Computed values

Formula & Symmetry & Case & Functional & Remark & Smallest-magnitude principal value of the HFC tensor A(¹³⁹La) [MHz] & Intermediate-magnitude principal value of the ¹³⁹La hyperfine tensor [MHz] & ¹³⁹La A-tensor principal component (largest in magnitude) [MHz] \\
\hline
hexagonal La2O3 & - & Sb-for-La substitution, charge +1, spin 1/2, about C3v symmetry, nucleus: La with 7 O at 2.40 to 2.75 Å, 5.65 Å from the atom with the most spin, mean of 3 alike & HSE & this charge is never the stable one; the isotropic part lacks core polarization & 7.98 & 8.05 & 12.3 \\
α-Al2O3 & R-3c & pair made of a La-for-Al substitution and a Ga-for-Al substitution, charge -1, spin 1/2, about C1 symmetry, nucleus: La with 10 O at 2.13 to 3.04 Å, part of the defect, 3.31 Å from the atom with the most spin & HSE & this charge is never the stable one; the isotropic part lacks core polarization & 11.4 & 12.0 & 13.6 \\